DFT results

Q: What does r2SCAN+U+rVV10 give for Br3 Fr1 Ti1 in C2/m?
A: The electron effective mass at 2° from the c axis is 14 m0 and the electron eff. mass (2° off the (100) normal) is 37 m0.

Task: estimate the r2SCAN+rVV10 result for Ho1 Rb3 Sm2 Te6 in C2/m.
Answer: electron effective mass along a 0.42 m0, effective electron mass in the b direction 0.42 m0 and conduction-band effective mass normal to the (001) plane 0.72 m0

Q: What does r2SCAN+rVV10 give for Ac1 Ce2 Cs3 Te6 in C2/m?
A: The electron effective mass along a is 22 m0 and the effective electron mass in the b direction is 22 m0.

Task: estimate the r2SCAN+U result for Ba1 F4 Ni1 in Cmc2_1.
Answer: electron effective mass along a 6.5 m0 and m_e* along c 15 m0

Task: estimate the r2SCAN result for Ba2RhH5 in I4mm.
Answer: electron eff. mass (ab plane) 1.3 m0 and m_e* along c 0.65 m0

Task: estimate the r2SCAN+U result for Mn1 O6 Pb1 Te1 in P312.
Answer: electron eff. mass (ab plane) 1.6 m0 and m_e* along c 2.1 m0

Q: What does r2SCAN give for C3 Cs1 N3 O1 in P2_1/c?
A: The electron effective mass along a is 4.8 m0.

Task: estimate the r2SCAN+rVV10 result for Tl2AgI3 in R-3.
Answer: electron eff. mass (ab plane) 0.43 m0 and m_e* along c 0.75 m0

Task: estimate the r2SCAN result for Au1 F8 Na2 in C2/m.
Answer: effective electron mass at 26° to the [101] direction 1.4 m0 and effective electron mass in the b direction 3.5 m0

Q: What does r2SCAN give for Au1 Cs1 O8 S2 in P2_1/c?
A: The effective electron mass in the b direction is 28 m0 and the electron effective mass at 6° from the c axis is 30 m0.

Q: What does r2SCAN+rVV10 give for Ca6N2Te3 in R-3c?
A: The electron eff. mass (ab plane) is 1.7 m0 and the m_e* along c is 0.78 m0.

Q: What does r2SCAN+rVV10 give for Er5C2Br9 in P21/c?
A: The m_e* at 16° from the ab-plane normal is 2.4 m0 and the effective electron mass at 16° to the a direction is 23 m0.

Task: estimate the r2SCAN result for Al1 Nb1 O4 in I4_1md.
Answer: electron eff. mass (ab plane) 4.0 m0 and m_e* along c 0.95 m0

Task: estimate the r2SCAN+rVV10 result for C16H10Cu3N7S3 in P1.
Answer: effective electron mass at 5° to the a direction 9.3 m0, electron effective mass at 13° from the c axis 15 m0 and electron effective mass m* along a direction tilted 14° from the reciprocal axis b* 26 m0

Q: What does r2SCAN+rVV10 give for As4 Ba1 In2 Sr2 in C2/m?
A: The effective electron mass in the b direction is 0.13 m0, the m_e* at 22° from the ab-plane normal is 0.33 m0 and the [10−1]-direction electron mass is 2.3 m0.

Q: What does r2SCAN give for LaMoO4Cl in C2/m?
A: The effective electron mass at 10° to the a direction is 1.5 m0, the effective electron mass in the b direction is 1.7 m0 and the m_e* at 10° from the ab-plane normal is 2.0 m0.

Q: What does r2SCAN+U+rVV10 give for I6 Mn2 Pb1 in C2/m?
A: The electron effective mass at 2° from the c axis is 0.44 m0, the effective electron mass in the b direction is 0.92 m0 and the electron eff. mass (2° off the (100) normal) is 7.0 m0.

Q: What does r2SCAN+rVV10 give for Cs1 Rb1 S1 Se2 Si1 in C2/m?
A: The electron eff. mass (20° off the (100) normal) is 0.74 m0, the effective electron mass in the b direction is 1.2 m0 and the electron effective mass at 20° from the c axis is 3.9 m0.

Q: What does r2SCAN give for Ag1 Hg1 P1 S3 in Cc?
A: The effective electron mass at 7° to the [10−1] direction is 0.42 m0, the effective electron mass in the b direction is 0.48 m0 and the effective electron mass at 18° to the [101] direction is 0.98 m0.

Q: What does r2SCAN+rVV10 give for NaTlTcCl6 in P-31c?
A: The electron eff. mass (ab plane) is 8.4 m0 and the m_e* along c is 8.2 m0.

Q: What does r2SCAN give for Mg2 O4 Sn1 in Pbam?
A: The effective electron mass in the b direction is 0.31 m0, the m_e* along c is 0.31 m0 and the electron effective mass along a is 0.39 m0.

Task: estimate the r2SCAN+U result for Ca2 O6 W1 Zr1 in P2_1/c.
Answer: m_e* at 2° from the ab-plane normal 1.4 m0, effective electron mass at 2° to the a direction 5.6 m0 and effective electron mass in the b direction 8.8 m0

Q: What does r2SCAN give for Ba1 Ge3 O10 Y2 in P2_1/m?
A: The effective electron mass at 4° to the a direction is 0.45 m0, the effective electron mass in the b direction is 0.48 m0 and the m_e* at 4° from the ab-plane normal is 0.51 m0.

Q: What does r2SCAN+rVV10 give for AgS2IO8 in C2/m?
A: The effective electron mass in the b direction is 0.42 m0, the conduction-band effective mass normal to the (001) plane is 1.8 m0 and the electron effective mass along a is 30 m0.